{"compound": "underdense amorphous InGaZnO₄ of density 5.53 g/cm³", "system": "Zn atom (bonded to 4 O; 2.47 Å from the defect) at interstitial H (charge -1; as a hydroxyl; nearest metals Ga at 2.4 Å, Zn at 2.5 Å, Ga at 2.7 Å, In at 2.9 Å and Zn at 3.0 Å)", "method": "r2SCAN meta-GGA", "remark": "not checked against measurements; a learned potential made the glass; metals trap two of the electrons, and in HSE06 such forms are almost never as stable as charge +1; includes a lasting rearrangement of the glass; without the cell's charged background, about 0.2 eV higher per unit of positive charge; with the core hole its sign may differ", "initial-state Zn 1s binding-energy shift (relative to its element's mean in the defect-free film) [eV]": -0.42, "initial-state Zn 1s binding-energy shift (relative to the same atom without the defect) [eV]": -0.37}